First-principles data

polar orthorhombic (Pca21) Hf0.5Zr0.5O2 with Sr on 3.12% of the cation sites and compensating vacancies on 1.56% of the O sites, (001) film at -3% biaxial strain, one quasi-random Zr16Hf15SrO63 cell, single domain, axis 1 the long one and 3 along the polarization as counted from fluorite; DFT (LDA) (remark: not checked against measurements); C44: 91 GPa; C55: 100 GPa; C66: 142 GPa
clean AlN(101̄0) with adsorbed SiH₄, molecular adsorption, coverage 1.08 nm⁻²; rev-vdW-DF2//r2SCAN+rVV10 (remark: not checked against measurements; at best metastable, as a reacted form is lower in r2SCAN+rVV10); ΔE_ads (negative means binding): -0.53 eV
amorphous SiO2 with 4.1 OH per nm², reaction GeH4 → GeH3* + H* (with the H going to the surface's O, opening one of the surface's Si-O bonds), 1.45 nm² cell; r2SCAN+rVV10 (remark: this method missed its lab check on barriers; one patch of a glass that a learned potential made; the reference surface relaxed to a lower form; the slab has a lower form); activation energy Ea referenced to the adsorbed state: 2.43 eV; apparent activation energy relative to the separated reactants: 2.11 eV
4H-SiC, H interstitial adjacent to the H interstitial, lowest-energy configuration for each charge state; DD-r2SCAN (remark: the pair may not be bound; not checked against measurements); E(0/-2) - E_VBM: 2.90 eV; pressure coefficient of the (0/-2) charge transition level with respect to the valence band edge: 4 meV/GPa; d[EC − ε(0/-2)]/dP: -1 meV/GPa
InGaZnO₄ (amorphous), O atom (bonded to 1 In and 3 Ga; 3.16 Å from the defect) at an O vacancy (charge 0; the missing O was bonded to 2 In, 1 Ga and 1 Zn; nearest metals In at 1.8 Å, Zn at 1.9 Å, Ga at 2.2 Å, In at 2.7 Å and Zn at 3.2 Å); HSE06 on r2SCAN geometries (remark: such values missed their lab check; a learned potential made the glass); ¹⁷O quadrupolar coupling constant C_Q: -2.99 MHz
Mn impurity in the coherent twin boundary (Σ3 [11̄0](111) symmetric tilt) of FCC Rh, replacing Rh, 5.33 solute atoms per nm²; LDA + Landauer transport (remark: the same calculation in r2SCAN missed its lab check on pure metals' clean boundaries; what a magnetic solute adds depends strongly on the functional; may not be converged); ΔRA relative to the clean boundary: 0.138 fΩ m²; resistance-area product: 0.215 fΩ m²; mean electron reflection probability: 32.2 %; Landauer conductance divided by cross-sectional area: 1.496 ×10¹⁵ S/m²
amorphous indium gallium zinc oxide with an atomic ratio of In:Ga:Zn = 3:1:2, O atom (bonded to 2 In and 1 Zn; to 3 In and 1 Zn without the defect; 2.55 Å from the defect) at an O vacancy holding one H (charge +1; as H on metal; the missing O was bonded to 1 In, 1 Ga and 2 Zn; nearest metals Ga at 1.7 Å, In at 2.2 Å, Zn at 2.9 Å, Zn at 3.0 Å and Zn at 3.0 Å); DFT-r2SCAN (remark: not checked against measurements; a learned potential made the glass; includes a lasting rearrangement of the glass; without the cell's charged background, about 0.2 eV higher per unit of positive charge; with the core hole its sign may differ); initial-state chemical shift of the O 1s binding energy from its mean in the defect-free film: -0.18 eV; initial-state ΔBE(O 1s) vs. the same atom without the defect: -0.14 eV
Ru(101̄1) with adsorbed cyclo-C(CH₂CH₃)CH₂CH₂CH₂CH₂CH; detailed balance with unit sticking on optB88-vdW//rev-vdW-DF2 (remark: the same calculation in rev-vdW-DF2 missed its lab check on binding energies); log10(k_des/s⁻¹) at 200 °C: 1.3; log10(k_des/s⁻¹) at 300 °C: 4.2; log10(k_des/s⁻¹) at 400 °C: 6.2
gas-phase ion-pair formation e⁻ + BMe(OtBu) → B(OtBu)⁺ (as loosely held pieces) + CH3⁻ + e⁻; PBE0-D3(BJ)//ωB97X-D3(BJ) (remark: not checked against measurements); thermochemical reaction threshold ΔE(0 K): 10.67 eV
coherently strained Pt on Ti(0001); RPBE (remark: the same calculation in r2SCAN+rVV10 missed its lab check on wetting; the slab's magnetism may be an artefact); film growth energy per atom for ML 1 with unstrained bulk metal as the reference (negative sign = wetting): -1.50 eV; per-atom energy of added monolayer 2 with the unstrained bulk metal as zero: 0.39 eV; per-atom energy of added monolayer 3 with the unstrained bulk metal as zero: 0.26 eV; change in surface energy on adding the first monolayer, relative to the bulk metal: -3.15 J m⁻²; monolayer binding energy per adatom, relative to atoms in vacuum, for the first ML (> 0 if bound): 6.33 eV; burial energy per atom of the first monolayer, below the substrate's top layer: 0.42 eV
ZrNi2Si2 in I4/mmm, r2SCAN structure; LAK; ballistic-limit conductance per cross-sectional area, current crossing the (001) plane: 0.905 ×10¹⁵ S/m²; ballistic-limit conductance per cross-sectional area, current crossing the (100) plane: 0.694 ×10¹⁵ S/m²; ballistic-limit conductance per cross-sectional area, current crossing the (110) plane: 0.663 ×10¹⁵ S/m²; ballistic-limit conductance per cross-sectional area, current crossing the (101) plane: 0.741 ×10¹⁵ S/m²; ballistic-limit conductance per cross-sectional area, current crossing the (111) plane: 0.675 ×10¹⁵ S/m²
alpha-Al2O3 in R-3c, F on O's site next to Zn on Al's site, charge 0; DFT-r2SCAN (remark: such values missed their lab check); initial-state O 1s core-level binding-energy shift relative to the perfect crystal (single atom 3.2 Å from the defect center, lower value of the 2 inequivalent sites at that distance): 0.04 eV; initial-state O 1s core-level binding energy shift relative to the pristine crystal for an atom 3.2 Å from the defect center (higher value of 2 inequivalent site types at that distance): 0.15 eV; initial-state O 1s core-level binding-energy shift relative to the perfect crystal, averaged over 2 atoms 3.6 Å from the defect center: 0.10 eV; O 1s XPS binding energy shift from the pristine host (initial-state approximation, one atom 3.8 Å away from the defect center): 0.12 eV; O 1s XPS binding energy shift from the pristine host (initial-state approximation, one atom 4.6 Å away from the defect center): 0.18 eV; O 1s XPS binding energy shift from the pristine host (initial-state approximation, one atom 5.1 Å away from the defect center): -0.25 eV
dissociation of TaO₂Br⁻ into TaO₂ and Br⁻ in the gas phase; ωB97M-V//ωB97X-D3(BJ) (remark: not checked against measurements); dissociation energy D_0: 3.49 eV
wurtzite ZnO in P63mc, Ga on Zn's site next to a vacancy of Zn, charge +1, spin 1, about Cs symmetry, nucleus: O with 4 Zn at 1.96 to 1.98 Å, 3.02 Å from the atom with the most spin, mean of 2 alike; DFT-HSE06; p-projected spin magnetization within the atom's PAW sphere: 0.027 electrons
the reaction SiCl2F2* → SiCl2F* + F* on Si-terminated TaSi2(10-12); harmonic transition-state theory on r2SCAN+rVV10//rev-vdW-DF2 (remark: the same calculation in rev-vdW-DF2 missed its lab check on barriers; the saddle is mainly another motion than the bond's breaking); lg(k_fwd/s⁻¹) at 200 °C: 4.3; lg(k_fwd/s⁻¹) at 300 °C: 5.6; lg(k_fwd/s⁻¹) at 400 °C: 6.5; common logarithm of the rate constant of the back reaction in s⁻¹ per site, at 300 °C and unit coverages: 3.2; log10 of the probability of reaction per surface impingement from the gas at 300 °C: -7.8
EtOH adsorbed on bare Si(100), with buckled dimers (p(2×2)), molecular adsorption, coverage 0.85 nm⁻²; r2SCAN+rVV10; d_min(O_ads-Si_surf): 1.89 Å; maximum adsorption-induced C–O bond length change: 0.056 Å; maximum adsorption-induced O–H bond length change: 0.012 Å